CsNa2CuO2 in Fmmm
functional: PBEsol
remark: doubtful: it relaxed to a cell whose proportions differ from the given one's by over 8%
median optical excitation energy: 5.664 eV

VSn2Se6 in C2/m
functional: r2SCAN+D3(BJ)
magnetization M: 0.13 μ_B/atom

CaMg6Cu6 in P6/mmm, neutral Mg vacancy (12-fold site), 39-atom cell
functional: r2SCAN
D(E) averaged from about 0.4 eV below to about 0.4 eV above E_F: 0.382 states/eV per atom

Ca3Ga4Si2(001) surface in C2/m, 16.5 Å thick film
functional: PBEsol
surface energy per unit area: 0.82 J m⁻²

Ti2NbIn in P4/mmm, neutral In-on-Nb antisite, relative to the pure elements, supercell of 32 atoms
functional: HSE06
remark: doubtful: it includes the strain energy of another functional's geometry
E_f: -0.12 eV

Ag2InBS4 in I-4
functional: r2SCAN
ΔH_f: -0.47 eV/atom

CaMgAg4Au in I-4m2
functional: r2SCAN
ΔH_f: -0.27 eV/atom

MgScCu2, (10-10)-oriented film, ca. 11 Å thick, in the ordered crystal's own setting
functional: SCAN+rVV10
WF: 3.82 eV

Ni2B in Fm-3m, neutral Ni vacancy, 24-atom simulation cell, B-rich chemical potentials
functional: LDA
remark: doubtful: it includes the strain energy of another functional's geometry
E_f: 1.65 eV

BiF2Cl(001) surface in Cmcm, 10.8 Å thick film
functional: HSEsol
ionization potential (IP): 8.86 eV

Sr2PAt in R-3m, neutral Sr vacancy, relative to the pure elements, supercell of 28 atoms
functional: r2SCAN
E_f: 4.96 eV

BiTeSe4 in P2/m, 2D slab, 2 monolayers
functional: LDA
D(E) averaged from about 0.2 eV below to about 0.2 eV above E_F: 0.471 states/eV per atom

LaNiGe2(001) surface in Pnma, 10.5 Å thick film
functional: r2SCAN+rVV10
surface energy per unit area: 1.44 J m⁻²

Mg4Bi3 in I-43d, neutral Mg vacancy, 28-atom simulation cell, Bi-rich chemical potentials
functional: r2SCAN
E_f: 0.75 eV

Ti2NbCo3 in Imma, (001) surface, 11.7 Å film
functional: PET-OMat-S (machine-learned potential)
surface energy per unit area: 2.08 J m⁻²

ordered PbS0.5Te0.5(11-20) surface in R3m, 6.4 Å thick film
functional: HISS
electron affinity χ: 3.35 eV